monoclinic HfO2 in P21/c, Au on Hf's site, net spin 0 μB at charge -3 and 1 μB at charge -4 by HISS (remark: it has rearranged away from the named sites; one charge is never the lowest (negative U); the host also self-traps holes; such values missed their lab check) -> vertical emission energy for radiative hole capture at charge state -4 4.17 eV